Compound; Space group; Theory; Result
LiVO2F2; P21/m; r2SCAN; "hole eff. mass (b direction) 0.75 m₀; hole eff. mass (14° from ab-plane normal) 11 m₀; hole effective mass m_h* at 14° from [100] 44 m₀"
Rh2TiSn; I4/mmm; r2SCAN; Fermi-level DOS including spin-orbit effects 0.36 per eV per atom
YSbTe; P4/nmm; r2SCAN+rVV10; "modulus of rigidity (G) 32.7 GPa; elastic modulus (E) 84.3 GPa; Poisson ratio 0.29; density ρ 6.70 g/cm³; bulk modulus under hydrostatic loading 66.5 GPa; elastic anisotropy (universal index) 1.6"
BiSeI; Pnma; r2SCAN+rVV10; mean energy of the filled iodine 5p states measured from the valence band edge -1.48 eV